First-principles data

Crystal; System; Functional; Remark; Result
polar orthorhombic HfO₂ (space group 29) with cation-site Mg at 3.12% and compensating O vacancies on 1.56% of the O sublattice; film constrained in plane to the (111) net of the polar phase, biaxially strained by -1%, own lowest-energy orientation, alloy modeled by one Hf₃₁MgO₆₃ SQS; r²SCAN+rVV10; -; "cell volume normalised by the number of cation sites 32.76 Å³; average biaxial film stress σf (compressive negative) -3.7 GPa"
wurtzite Ga0.75Sc0.25N with Al on 25% of the cation sites; stress-free, one quasi-random Ga24Sc12Al12N48 cell; r²SCAN+rVV10; -; "cell volume normalised by the number of cation sites 23.48 Å³; c/a 1.577; mean wurtzite internal parameter u 0.3859"
cation-codoped polar orthorhombic ZrO₂ containing Al (12.5% of cation sites) and Ta (12.5% of cation sites); zero pressure, single Zr₂₄Al₄Ta₄O₆₄ SQS realization, lowest switching path found with all atoms free to move independently, 32 f.u.; r²SCAN+rVV10; -; "transition-state cell volume normalized per cation site 33.61 Å³; calculated bandgap energy (at the transition state) 4.26 eV"
cation-codoped polar orthorhombic HfO₂ containing La (6.25% of cation sites) and Mo (3.12% of cation sites); no applied stress, Hf₂₉La₂MoO₆₄ quasirandom supercell (one configuration), homogeneous reversal via polar-spacer layer interchange; r²SCAN+rVV10; another path to the same state is lower; "transition-state cell volume normalized per cation site 35.81 Å³; calculated bandgap energy (at the transition state) 2.63 eV"